First-principles data

crystal	space group	theory	formation energy [eV per atom]
Ti8Mn2Fe3Ir3Pb2	I4/mmm	DFT-r2SCAN	-0.43
Fe4Sb5Te3	P1	DFT-r2SCAN	0.01